{"formula": "Nd2Pd3Ge5", "sg": "Ibam", "xc": "r2SCAN", "reflectance (450 nm) [%]": 50, "reflectance (550 nm) [%]": 52, "reflectance (633 nm) [%]": 54, "reflectance (650 nm) [%]": 55}
{"formula": "PdV2Se2S4", "sg": "C2/m", "xc": "r²SCAN+rVV10", "reflectance (450 nm) [%]": 40, "reflectance (550 nm) [%]": 40, "reflectance (633 nm) [%]": 42, "reflectance (650 nm) [%]": 42}